zinc-blende GaAs (F-43m): theory against experiment

Electron mass: calculated: LDA 0.026 m_e; PW91 0.026 m_e; GLLB-SC 0.027 m_e; r²SCAN 0.051 m_e; mBJ+SOC 0.082 m_e; LAK 0.055 m_e; mBJ 0.071 m_e; PBE+D3(BJ) 0.025 m_e; GGA-PBE 0.026 m_e; RPBE 0.032 m_e; PBEsol+D3(BJ) 0.02 m_e; PBE+D2 0.036 m_e; GGA-PBEsol 0.025 m_e; SCAN 0.036 m_e | measured: 0.067 m_e (bulk); 0.068 m_e (Γ valley)
Transverse speed of sound: calculated: bond-order (force field) 2.779 km/s; r²SCAN 2.995 km/s; OFR2 2.91 km/s; r2SCAN+rVV10 2.99 km/s; GGA-PBEsol 2.85 km/s; PBE+D3(BJ) 2.825 km/s; PBE+D4 2.847 km/s; GGA-PBE 2.822 km/s; vdW-DF2 2.67 km/s; SCAN 2.98 km/s; Tersoff (force field) 2.694 km/s; MACE-MPA-0+D3(BJ) (machine-learned potential) 2.643 km/s; rev-vdW-DF2 2.82 km/s; AM05 2.882 km/s | measured: 3.35 km/s (single crystal, 300 K, piezoelectrically active shear mode)
Lattice thermal conductivity at 300 K: calculated: PET-OMAD-S (machine-learned potential) 31.78 W/(m K); PET-MAD-S 1.6+D3(BJ) (machine-learned potential) 39.7 W/(m K); Boltzmann equation in PET-MAD, on a structure that the potential relaxed and DFT didn't, by the Boltzmann equation in a learned potential 36.43 W/(m K); Boltzmann equation in r2SCAN 44.3 W/(m K); Boltzmann equation in PBEsol 38.04 W/(m K); GGA-PBEsol 36.7 W/(m K); Boltzmann equation in r2SCAN+rVV10 45.97 W/(m K); PET-OMat-S (machine-learned potential) 31.08 W/(m K); Boltzmann equation in the hybrid HSE06, by the Boltzmann equation in HSE06 45.05 W/(m K); PET-OMat-S+D3(BJ) (machine-learned potential) 34.57 W/(m K); r²SCAN 43.76 W/(m K); PET-MAD-S 1.6 (machine-learned potential) 37.66 W/(m K); Boltzmann equation in the hybrid HSE06 45.1 W/(m K); PET-OMAD-S+D3(BJ) (machine-learned potential) 34.59 W/(m K) | measured: 0.45 W/(cm K), or 45 W/(m K) (thermal conductivity, zincblende); 0.46 W/(cm K), or 46 W/(m K) (thermal conductivity, high resistivity)